Computed values

* VTiSiC$_3$ in P3m1, trigonal: HSE06 bulk modulus K 208 GPa